Computed values

- Mo native oxide, modeled as a-MoO3 with 4.1 OH/nm², reaction O-H* + Hf(NMe2)4 → O-Hf(NMe2)3* + HNMe2 (Hf(NMe2)4 = tetrakis(dimethylamido)hafnium) at a full inhibitor layer of ethanol (bound by EtOH + OH* → C2H5O* + H2O; 3.4 per nm²), less one molecule per cell,, 1.46 nm² surface unit cell: HSE06-D3(BJ)//r²SCAN+rVV10 (remark: not checked against measurements; its electronic state is in doubt; may be too low, as electrons probably enter the slab's coarsely sampled conduction band; one patch of a glass that a learned potential made) reaction energy (from the separated reactants to the adsorbed products) -2.42 eV, reaction energy (from the separated reactants to the separated products) -1.37 eV
- the Σ9 (771)/(-5-57)[1-10] asymmetric tilt grain boundary in fcc Ir: PBEsol+SOC + Landauer transport (remark: the same calculation in r2SCAN missed its lab check; may not be converged) specific resistance 0.629 fΩ m², mean electron reflection probability (incident from the (771) grain) 55.2 %, mean electron reflection probability (incident from the (-5-57) grain) 53.3 %, Landauer conductance per area 0.8623 ×10¹⁵ S/m²
- gaseous Mo(NtBu)2Me2, name: bis(tert-butylimido)dimethylmolybdenum: ωB97M-V//ωB97X-D3(BJ) (remark: not checked against measurements) vertical ionization energy 8.37 eV, adiabatic ionization energy 7.72 eV, vertical electron affinity 0.31 eV, adiabatic electron affinity 0.96 eV, anion vertical detachment energy 1.51 eV
- gaseous ScCp2⁻, triplet, anion of: bis(cyclopentadienyl)scandium: ωB97M-V//ωB97X-D3(BJ) (remark: the singlet is spin-contaminated, so the true gap is probably about twice this; a ground state's spin is unsure; more diffuse functions might bind the anion more; the ion is at best metastable) electronic energy of the singlet relative to the triplet 0.03 eV